Computed values

Calculations on Si: silicon with 3 Au added and 1 Si removed, in charge state −1, structure 7962ed with PBEsol yield an energy change from the start of 0.46 eV.